Computed values

1. BiTeCl [P63mc]: r²SCAN+rVV10 crystallographic density Dx 6.23 g/cm^3, formation energy ΔEcp relative to the most competing phases -22 meV atom⁻¹, cohesive energy 2.84 eV atom⁻¹